Compound & System & Functional & Remark & Result \\
\hline
protonolysis reaction Sn(OH)2Cl2(g) + H2O(g) → Sn(OH)3Cl(g) + HCl(g) & - & transition-state theory with Eckart tunneling on PBE0-D3(BJ)//ωB97X-D3(BJ) & the same calculation in ωB97M-V missed its lab check on rates & log10 of the bimolecular rate constant in cm³/(molecule·s) at 100 °C (high-pressure limit) -19.3; log10 of the bimolecular rate constant in cm³/(molecule·s) at 200 °C (high-pressure limit) -18.2; log10 of the bimolecular rate constant in cm³/(molecule·s) at 300 °C (high-pressure limit) -17.5; log10 of the bimolecular rate constant in cm³/(molecule·s) at 400 °C (high-pressure limit) -16.9 \\
reconstructed bare m-HfO2 (001), with O swapped for 2 F at 11.4 nm⁻² & recoil ejection of HfF from the surface, outward-normal kick to the whole HfF group incl. shared ligands, 3 Hf-O, 3 Hf-F and 1 F-Hf bonds to the surface, Hf 1.41 Å below the highest atom, 1.06 nm² cell, 0 K & HSE06 on r2SCAN geometries & not checked against measurements & unrelaxed removal energy of neutral HfF (all atoms fixed) 22.79 eV \\